Computed values

At the vdW-DF2 level, Al7P4Sb3 (R3) shows a heat of formation of -0.60 eV per atom.
At the DFT-PBEsol level, Mg2Au2Ag (P4/mbm) shows a heat of formation of -0.41 eV per atom.
According to PET-OMat-S (machine-learned potential), ordered Ba0.5Sr0.25Ca0.25 (P4mm) has a heat of formation of 0.02 eV per atom.
According to r2SCAN+D3(BJ)-ATM+SOC, AgCu3 (Imma) (remark: doubtful: it includes the strain energy of another functional's geometry) has a heat of formation of 0.10 eV per atom.
According to MACE-MPA-0 (machine-learned potential), Ni2Pt2Al3Si5 (Fmm2) has a heat of formation of -0.58 eV per atom.
At the r2SCAN+D3(BJ) level, In3As2Sb (Cmc2_1) shows a heat of formation of -0.29 eV per atom.
According to DFT-r2SCAN, Ce2Pt5RhB2 (I4/mmm) (remark: doubtful: it includes the strain energy of another functional's geometry) has a heat of formation of -0.67 eV per atom.
According to MS1, TiCoP (Pnma) (remark: doubtful: it includes the strain energy of another functional's geometry) has a heat of formation of -1.11 eV per atom.
According to rVV10, Fe2Ga2S5 (P6_3/mmc) (remark: not the ground state) has a heat of formation of -0.54 eV per atom.
According to DFT-r2SCAN, BiSb7P6Se2 (Cm) (remark: doubtful: it relaxed to a cell whose proportions differ from the given one's by over 8%) has a heat of formation of 0.09 eV per atom.
At the PET-OMAD-S+D3(BJ) (machine-learned potential) level, α-magnesium nitride shows a heat of formation of -0.93 eV per atom. Experiment gives Mg3N2 (Ia-3) a formation enthalpy of -461 kJ/mol.
According to DFT (LDA), V2Mo5 (C2/m) (remark: doubtful: it includes the strain energy of another functional's geometry) has a heat of formation of -0.09 eV per atom.
At the DFT-HSE06 level, V2Sn (I4/mmm) (remark: doubtful: it includes the strain energy of another functional's geometry) shows a heat of formation of -0.15 eV per atom.
According to DFT-HSE06, Y2IrNiAl (Imm2) (remark: doubtful: it includes the strain energy of another functional's geometry) has a heat of formation of -0.82 eV per atom.
According to vdW-DF-C09, ordered Hf0.5Zr0.5Re2 (P6_3mc) (remark: doubtful: it includes the strain energy of another functional's geometry) has a heat of formation of -0.35 eV per atom.
According to DFT-HSE06, U2Ni3Al (P6_3/mmc) (remark: doubtful: it includes the strain energy of another functional's geometry) has a heat of formation of -0.41 eV per atom.